Compound & Space group & Case & Method & Remark & Average volume per atom [Å^3/atom] \\
\hline
RaAgSF & P4/nmm & - & SCAN & - & 22.1 \\
ScPdGa & P-6m2, hexagonal & - & HSE12 & - & 17.5 \\
PbZn4Te5 & Imm2 & - & r2SCAN & - & 31.6 \\
MoPt2-type CrNi$_{2}$ & Immm, orthorhombic & - & r2SCAN & - & 10.6 \\
Cu2GeS3 & Imm2 & - & PET-OMAD-S (machine-learned potential) & - & 17.9 \\
CaPd$_{2}$AsP$_{3}$ & Imm2, orthorhombic & +2.4% biaxial strain in the (001) plane & HSE12 & - & 20.3 \\
KRbH$_{2}$F$_{4}$ & I422, tetragonal & at 2 GPa & HSE06 & - & 14.0 \\
MnAl$_{2}$ & P6/mmm, hexagonal & - & HSE06 & not the ground state & 16.6 \\
LaAu$_{2}$Cu$_{2}$ & I4/mmm, tetragonal & - & PBEsol & - & 19.2 \\
Zr8FeNiCo2 & P422 & - & HISS+SOC & - & 18.5 \\
Cd3HgSTe3 & Pm & at 1.5 GPa & PBEsol & - & 30.7 \\
Ba2TiSnO6 & Fm-3m & at 1.5 GPa & rigid-ion Morse (force field) & - & 13.3 \\